Computed values

Compound	System	Functional	Remark	BE(Mo 3d5/2) relative to the Fermi edge with single-line experimental calibration [eV]	Molybdenum 3d5/2 core-electron binding energy shift (ΔCEBE) from the same level in the substrate [eV]
bare Mo(110) slab	surface Mo atom (bonded to 10 Mo, and to Cl and Al of the adsorbate; level with the adsorbate-free surface's top heavy atom) beside intact adsorbed AlMe2Cl, adsorbate coverage of 0.89 per nm²	PBEsol ΔSCF on r²SCAN+rVV10 geometries	its lab check passed, but had no case like this; at best metastable, as a reacted form is lower	227.70	-0.20